Calculated properties

1. BaAgBi [P63/mmc]: DFT (r2SCAN) GH 24.34 GPa, Hill Young's modulus EH 60.10 GPa, single-crystal elastic constant C11 88.83 GPa, single-crystal elastic constant C12 31.51 GPa, single-crystal elastic constant C13 18.48 GPa, single-crystal elastic constant C33 46.79 GPa